Calculated properties

compound  symmetry  case  functional  remark  energy of formation [eV]
ordered MoSSe0.75Te0.25  Cm  Te(Mo) (q = 0) defect (site 1 of 4), 24-atom supercell, elemental reference states  r2SCAN+D3(BJ)  -  6.00
ordered In0.625Al0.375Sb  Pm  V(Sb) (q = 0) defect (site 5 of 8), 32-atom supercell, elemental reference states  r2SCAN+SOC  doubtful: it includes the strain energy of another functional's geometry  2.58
Mg2Au  Pnma  neutral Mg vacancy (site 2 of 2), 24-atom cell, Mg-rich  HSE06  doubtful: it includes the strain energy of another functional's geometry  1.20
Y8P3S4  C2/m  V(Y) (q = 0) defect (next to 2 P and 3 S), 30-atom supercell, elemental reference states  r2SCAN  -  2.75
Ag3SnSe3  R-3  neutral Sn-on-Ag antisite, 28-atom cell, from the pure elements  PBEsol  -  -0.31
SrPt6Ga4  P-6m2  C(i) (q = 0) defect, 33-atom supercell, elemental reference states  HSE06  doubtful: it includes the strain energy of another functional's geometry  3.66
Mg9LaRh3  P-1  neutral Rh vacancy (next to 10 Mg), 26-atom cell, from the pure elements  rev-vdW-DF2  doubtful: it includes the strain energy of another functional's geometry  1.77
ordered AlP0.2Sb0.8  Imm2  Sb(Al) (q = 0) defect (next to 2 P and 2 Sb), 70-atom supercell, elemental reference states  PET-MAD-S 1.6 (machine-learned potential)  -  1.52
Ti6CN  P-31c  N(C) (q = 0) defect, 48-atom supercell, elemental reference states  PBEsol  -  -2.50
NiPS  Pca21  V(Ni) (q = 0) defect, 24-atom supercell, elemental reference states  BLYP  doubtful: it includes the strain energy of another functional's geometry  1.77
AuCu7  Fm-3m  neutral Au vacancy, 32-atom cell, Cu-rich  PBEsol  -  1.50
PtRh2S4  I41/amd  Xe(i) (q = 0) defect, 28-atom supercell, elemental reference states  HSE06  doubtful: it includes the strain energy of another functional's geometry  6.45
Sc3Ni8Sn  Cm  neutral Sc-on-Ni antisite (site 2 of 4), 36-atom cell, from the pure elements  HSE06  doubtful: it includes the strain energy of another functional's geometry  0.85
MnHfF6  Fm-3m  Hf(Mn) (q = 0) defect, 32-atom supercell, elemental reference states  PBEsol  -  0.45
ordered La4As2.5P0.5  I-4  V(La) (q = 0) defect (3-fold site), 28-atom supercell, elemental reference states  optB88-vdW  doubtful: it includes the strain energy of another functional's geometry  1.75
FrYPo2  P63/mmc  V(Po) (q = 0) defect, 32-atom supercell, elemental reference states  r2SCAN  -  3.99
Ca6NbO8  I4/mmm  V(O) (q = 0) defect (6-fold site), 30-atom supercell, elemental reference states  SevenNet-0 (machine-learned potential)  -  7.45
MoFe4Pt  F-43m  V(Mo) (q = 0) defect, 24-atom supercell, elemental reference states  r2SCAN  doubtful  2.35
Cd2Sn2AsSb3  C2  neutral He interstitial, 32-atom cell, from the pure elements  r2SCAN  -  0.41
Ta2Sn3Se10  P-1  Se(Sn) (q = 0) defect (site 2 of 2), 30-atom supercell, elemental reference states  GAM  doubtful: it includes the strain energy of another functional's geometry  1.63
SrZnGa  Imm2  V(Ga) (q = 0) defect, 24-atom supercell, elemental reference states  PBEsol  -  1.58
Mg2Pt3Ga2  R-3m  neutral C interstitial, 28-atom cell, from the pure elements  HSE06  doubtful: it includes the strain energy of another functional's geometry  4.03
Y4InS2  P21/m  V(Y) (q = 0) defect (4-fold site), 28-atom supercell, elemental reference states  SevenNet-0 (machine-learned potential)  -  1.45
CsCu3S2  P-3m1  neutral Cs vacancy, 36-atom cell, from the pure elements  vdW-DF3-opt1  -  3.53